First-principles data

Within r²SCAN, Mo7MnGe8Si8 in I4mm is found to have a theoretical E_gap of 0.00 eV.
MoGaAl in Cmcm was studied in HSE06, where its theoretical E_gap equals 0.00 eV.
Ni9As8 in Fm-3m was studied in PBEsol, where its theoretical E_gap equals 0.00 eV.
Nb4TiHf2C5 in P3m1 was studied in r²SCAN, where its theoretical E_gap equals 0.00 eV.